DFT results

Q: What does HSE06+D3(BJ) give for ordered HfSnS₂.₅Se₁.₅ (space group P3m1)?
A: The calculated maximum gap around the Fermi energy is 1.297 eV and the calculated HOMO-LUMO gap is 1.297 eV.

Task: estimate the r2SCAN result for a Ga_Si center (site 5 of 6) in ordered Sn₀.₅Si₃Ge₂.₅C (space group R3m) (substituted fraction x = 1/18).
Answer: density of states within about 0.4 eV of the Fermi energy 0.087 states/eV per atom

Q: What does r2SCAN give for an Au_Ag center (site 4 of 7) in Ag₁₃Pd₃ (space group Amm2) (substituted fraction x = 1/26)?
A: The substitution energy E_sub is -0.20 eV.

Q: What does OFR2 give for Se substituting for S (site 6 of 8) in Hf2ZrTaS8 (space group Cm) (1 in 16) (remark: doubtful: it includes the strain energy of another functional's geometry)?
A: The substitution energy E_sub is 0.41 eV.

Q: What does PBEsol give for a neutral Vac_Zn center (site 3 of 5) in AlZn₇Ca₂ (space group P4̄m2) (30 atoms per supercell)?
A: The density of states within about 0.4 eV of the Fermi energy is 0.481 states/eV per atom.

Task: estimate the PBEsol result for the NiRhY₄ (001) surface (space group C2/c) (10.1 Å slab).
Answer: E_vac − E_F 3.03 eV

Q: What does HSE06 give for SiGe (space group P21/m)?
A: The calculated bandgap energy is 0.96 eV.
Measurements on Si0.5Ge0.5 (alloy, amorphous) find an optical gap of 1.43 eV (film, hydrogenated a-Si,Ge:H, about 50 at.% Ge, magnetron sputtered, Tauc plot).

Task: estimate the HSE12s result for the ordered Cd₀.₆Zn₀.₄Se₀.₄Te₀.₆ (100) surface (space group Imm2) (6.5 Å slab) (remark: doubtful: it includes the strain energy of another functional's geometry).
Answer: E_surf 0.29 J m-2

Q: What does optB86b-vdW give for a neutral Vac_In center in ordered In₀.₅Ga₀.₅BN₂ (space group I4̄2m) (32 atoms per supercell) (remark: doubtful: the moment doesn't fit the electron count, so bands are partly filled on this k-mesh)?
A: The M_tot per cell is 2.526 μ_B and the maximum local spin moment is 0.391 μ_B.

Task: estimate the r2SCAN result for NbOBrI₂ (space group C2/m).
Answer: calculated maximum gap around the Fermi energy 0.869 eV and calculated HOMO-LUMO gap 0.869 eV

Q: What does PBEsol give for a neutral Ti_Zr center in ordered Zr₀.₅Ti₀.₅N (space group P3̄m1) (32 atoms per supercell)?
A: The density of states within about 0.4 eV of the Fermi energy is 0.351 states/eV per atom.

Q: What does HSE06 give for the Zn₂AgLa (001) surface (space group Pnma) (15.3 Å slab) (remark: doubtful: it includes the strain energy of another functional's geometry)?
A: The E_surf is 0.88 J m-2.

Task: estimate the HSE06 result for GaPtZr₄ (space group I422) (remark: doubtful: it includes the strain energy of another functional's geometry).
Answer: ΔE_f -0.65 eV per atom

Q: What does WC give for Ti5Te4 (space group I4/m)?
A: The density of states within about 0.4 eV of the Fermi energy is 0.827 states/eV per atom.

Task: estimate the PBEsol result for a neutral Vac_Rh center in Zn₃AuRh₂Y₃ (space group P31m) (27-atom supercell, elemental reference states).
Answer: defect formation energy 1.71 eV

Q: What does PBEsol+SOC give for a Ni_Ge center (site 1 of 2) in Pd₂Ge (space group P31m) (substituted fraction x = 1/9)?
A: The density of states within about 0.4 eV of the Fermi energy is 0.509 states/eV per atom, the M_tot per cell is 1.199 μ_B, the maximum local spin moment is 0.686 μ_B and the magnitude of the largest atomic orbital magnetic moment is 0.136 μ_B.

Task: estimate the PBEsol result for a neutral Ni-on-Co antisite in NiCo2Te4 (space group I41/amd) (28-atom cell).
Answer: density of states within about 0.4 eV of the Fermi energy 0.425 states/eV per atom

Q: What does PBEsol give for a neutral Al vacancy (site 3 of 3) in FeIr4Al3 (space group P4/mmm) (32-atom cell, from the pure elements)?
A: The defect formation energy is 2.52 eV.

Task: estimate the HSE06 result for the GaZnZr₄C₂ (112̄0) surface (space group P6̄m2) (4.9 Å slab).
Answer: E_vac − E_F 3.17 eV

Task: estimate the AM05 result for SrCaB4C4 (space group I422).
Answer: cell volume per atom 11.3 Å³ per atom

Q: What does RS-DDH give for an O_Cl center (2-fold site) in Tl₂MgCl₄ (space group C2/m) (5% O substitution)?
A: The calculated HOMO-LUMO gap is 2.452 eV, the M_tot per cell is 1 μ_B and the maximum local spin moment is 0.350 μ_B.

Task: estimate the r2SCAN result for NbCrP (space group P31m).
Answer: density of states within about 0.4 eV of the Fermi energy 0.701 states/eV per atom and maximum local spin moment 0.000 μ_B

Q: What does PET-OMat-S (machine-learned potential) give for the ScCsGeBr₆ (112̄0) surface (space group P312) (10.5 Å slab)?
A: The E_surf is 0.10 J m-2.

Task: estimate the PBEsol result for a N_O center (site 3 of 6) in Pt₂CuCa₇O₁₂ (space group C2) (substituted fraction x = 1/24).
Answer: M_tot per cell 1 μ_B and maximum local spin moment 0.531 μ_B

Task: estimate the r2SCAN result for the Mo₂VNb (110) surface (space group Fm3̄m) (8.8 Å slab).
Answer: density of states within about 0.2 eV of the Fermi energy 0.918 states/eV per atom

Q: What does HSE06 give for the (010) surface of In2CrTeO8 (space group Cmmm) (10.3 Å film)?
A: The magnetization M is 0.17 Bohr magnetons per atom.

Q: What does r2SCAN+D3(BJ) give for a neutral Seᵢ center in ordered Hf₀.₂₅Zr₀.₇₅SSe (space group P1) (24 atoms per supercell)?
A: The largest displacement of a host atom is 0.945 Å.

Q: What does HSE06 give for a neutral Vac_Pd center (4-fold site) in GaPd₂SrSi (space group P4/nmm) (40 atoms per supercell)?
A: The density of states within about 0.4 eV of the Fermi energy is 0.470 states/eV per atom.

Q: What does HSE06 give for Lu substituting for Nb in A15 Nb3Al (space group Pm-3n) (4.17% Lu)?
A: The density of states within about 0.4 eV of the Fermi energy is 0.808 states/eV per atom.

Q: What does r2SCAN+SOC give for AlZn₄La₅ (space group P4/mmm)?
A: The cell volume per atom is 26.7 Å³ per atom.

Task: estimate the optPBE-vdW result for a vanadium atom occupying a Zr lattice site in ordered Zr₀.₇₅Ti₀.₂₅Se₂ (space group R3̄m) (substituted fraction x = 1/6).
Answer: substitution energy E_sub 2.49 eV

Task: estimate the rev-vdW-DF2 result for the Rh₄VMg₃ (101̄0) surface (space group R3̄m) (6.2 Å slab).
Answer: density of states within about 0.2 eV of the Fermi energy 0.637 states/eV per atom